Simulation summary

Boltzmann equation in r2SCAN+U predicts that LiCr(CO3)2 [R-3] (temperature: 300) has an average phonon linewidth-to-frequency ratio at room temperature from the Boltzmann transport equation with r2SCAN+U of 2.17 % and a wave-like tunneling fraction of the lattice thermal conductivity at room temperature from the Boltzmann transport equation with r2SCAN+U of 2.78 %.

Boltzmann equation in r2SCAN+U gives Mg7NiO8 [P4/mmm] (temperature: 300, grain: 20) an average phonon linewidth-to-frequency ratio at room temperature from the Boltzmann transport equation with r2SCAN+U of 0.78 %.

Boltzmann equation in r2SCAN+U gives CuPtO2 [I-4m2] (temperature: 300, grain: 50) an average phonon linewidth-to-frequency ratio at room temperature from the Boltzmann transport equation with r2SCAN+U of 0.60 %.

Boltzmann equation in r2SCAN+U gives Mg4VO5 [R-3m] (temperature: 300) an average phonon linewidth-to-frequency ratio at room temperature from the Boltzmann transport equation with r2SCAN+U of 0.66 % and a wave-like tunneling fraction of the lattice thermal conductivity at room temperature from the Boltzmann transport equation with r2SCAN+U of 1.81 %.

Boltzmann equation in r2SCAN+U predicts that NiSn(BO3)2 [R-3] (temperature: 300) has an average phonon linewidth-to-frequency ratio at room temperature from the Boltzmann transport equation with r2SCAN+U of 0.86 % and a wave-like tunneling fraction of the lattice thermal conductivity at room temperature from the Boltzmann transport equation with r2SCAN+U of 1.26 %.

Boltzmann equation in r2SCAN+U gives NiAs2O6 [P-31m] (temperature: 300) an average phonon linewidth-to-frequency ratio at room temperature from the Boltzmann transport equation with r2SCAN+U of 0.84 % and a wave-like tunneling fraction of the lattice thermal conductivity at room temperature from the Boltzmann transport equation with r2SCAN+U of 1.06 %.

Boltzmann equation in r2SCAN+U predicts that Ag3VO4 (silver orthovanadate) [C2/c] (temperature: 300) has an average phonon linewidth-to-frequency ratio at room temperature from the Boltzmann transport equation with r2SCAN+U of 10.03 %.

Boltzmann equation in r2SCAN+U predicts that Ge2WO6 [P42/mnm] (temperature: 300) has an average phonon linewidth-to-frequency ratio at room temperature from the Boltzmann transport equation with r2SCAN+U of 1.35 % and a wave-like tunneling fraction of the lattice thermal conductivity at room temperature from the Boltzmann transport equation with r2SCAN+U of 3.51 %.

Boltzmann equation in r2SCAN+U gives Ta2V4O9 [P-3c1] (temperature: 300, grain: 50) an average phonon linewidth-to-frequency ratio at room temperature from the Boltzmann transport equation with r2SCAN+U of 1.51 % and a wave-like tunneling fraction of the lattice thermal conductivity at room temperature from the Boltzmann transport equation with r2SCAN+U of 3.29 %.

Boltzmann equation in r2SCAN+U predicts that VO [Pmmn] (temperature: 300) has an average phonon linewidth-to-frequency ratio at room temperature from the Boltzmann transport equation with r2SCAN+U of 0.55 % and a wave-like tunneling fraction of the lattice thermal conductivity at room temperature from the Boltzmann transport equation with r2SCAN+U of 0.18 %.

Boltzmann equation in r2SCAN+U predicts that layered lithium chromium oxide [R-3m] (temperature: 300, grain: 20) has an average phonon linewidth-to-frequency ratio at room temperature from the Boltzmann transport equation with r2SCAN+U of 1.85 % and a wave-like tunneling fraction of the lattice thermal conductivity at room temperature from the Boltzmann transport equation with r2SCAN+U of 1.18 %.

Boltzmann equation in r2SCAN+U predicts that monoclinic CuO [C2/c] (temperature: 300, grain: 50) has an average phonon linewidth-to-frequency ratio at room temperature from the Boltzmann transport equation with r2SCAN+U of 0.77 % and a wave-like tunneling fraction of the lattice thermal conductivity at room temperature from the Boltzmann transport equation with r2SCAN+U of 0.38 %.